Formula	System	Method	Remark	Log10 of the rate constant of crossing the barrier in s⁻¹ (from the adsorbed state, 25 °C)	Log10 of the rate constant of crossing the barrier in s⁻¹ (from the adsorbed state, 250 °C)	Log10 of the rate constant of crossing the barrier in s⁻¹ (from the adsorbed state, 600 °C)
α-cristobalite SiO₂(101) with 4.9 single Si-OH groups per nm²	etch step (*CH2)(*O)2SiF + HF(g) + NH3(g) → (*O)2SiF2 + *CH3 + NH3(g) (HF breaking the Si-C back bond, with NH3 as the proton's relay; CH2 in place of one of the site's O neighbours), A = 1.63 nm² per surface cell	transition-state theory on ωB97M-V//r²SCAN+rVV10 with a CCSD(T) cluster correction	r2SCAN+rVV10 missed its lab check on barriers	-26.9	-10.1	-1.2